Cl at the fcc Rh Σ7 (321)[-111] symmetric tilt GB, one solute per 0.81 nm² of boundary area; r2SCAN meta-GGA (remark: not checked against measurements; the host has moments that may be an artifact); free-surface segregation energy from a substitutional site in bulk Rh (negative if bound) (solute left where the cleavage finds it) -4.41 eV